Computed values

When Cd1 Mg2 O6 Pu1 (R3, no. 146) is calculated with r2SCAN shifted to the HSE06 gap, the refractive index in the long-wavelength limit is 2.11, the optical dielectric constant is 4.47, the RI at 589 nm is 2.21, the long-wavelength Δn is 0.039, the birefringence at 589 nm is 0.050 and the photon energy at which the direct absorption coefficient reaches 1 μm⁻¹ is 2.60 eV.